Calculated properties

W2C, (11-20) film, about 10 Å thick by DFT (PBEsol) -> lattice constant a 4.736 Å, lattice constant b 9.009 Å, mean distance to the nearest neighbour 2.070 Å, height between the outermost atoms 8.963 Å
NiAs-type AlAs, sodium atom occupying an aluminum lattice site, 6.25% Na doping by DFT (r2SCAN) -> lattice constant a 3.772 Å, lattice constant c 5.962 Å, mean distance from the doped site to its 6 nearest neighbours 2.759 Å, change in volume per atom 1.445 %
La2PdAs [Cmcm, orthorhombic] by DFT (r2SCAN) -> lattice constant a 4.197 Å, lattice constant b 24.27 Å, lattice constant c 4.409 Å, density 6.791 g/cm³, mean distance to the nearest neighbour 2.976 Å, shortest distance between two atoms 2.884 Å
Zr5CN4 [Immm, orthorhombic] by DFT (r2SCAN) -> lattice constant a 3.262 Å, lattice constant b 4.609 Å, lattice constant c 16.31 Å, density 7.099 g/cm³, mean distance to the nearest neighbour 2.295 Å, shortest distance between two atoms 2.291 Å
CaWO4 [I41/a] by DFT (r2SCAN) -> lattice constant a 5.258 Å, lattice constant c 11.36 Å, density 6.088 g/cm³, mean distance to the nearest neighbour 1.906 Å, shortest distance between two atoms 1.799 Å [lab value: a = 5.25, c = 11.39 Å (scheelite), density = 6 g/cm³ (scheelite, specific gravity)]
W5Ge4Si6 [I4mm, tetragonal] by DFT (PBEsol) -> lattice constant a 3.245 Å, lattice constant c 39.82 Å
Y4CS3 [I4/mmm], I substituting for S (site 1 of 2), 1 in 12 by DFT (r2SCAN) -> lattice constant a 5.495 Å, lattice constant c 10.96 Å, mean distance from the doped site to its 6 nearest neighbours 3.005 Å, change in volume per atom 2.443 %
Ca2MnGaO5 [Cm], P substituting for O (next to 1 Ga), 1 in 20 by DFT (r2SCAN) -> lattice constant a 7.738 Å, lattice constant b 15.04 Å, lattice constant c 5.357 Å, mean distance from the doped site to its nearest neighbour 2.185 Å, change in volume per atom 2.631 %